Calculated properties

Task: estimate the HSE result for monoclinic MgAuGaSe₃ [Cm, monoclinic] (fixed MgAgGaSe₃ cell).
Answer: calculated lowest direct bandgap 0.759 eV

Task: estimate the HSE result for orthorhombic Cd₃BeSeTe₃ [Pmm2, orthorhombic].
Answer: E_form -0.59 eV/atom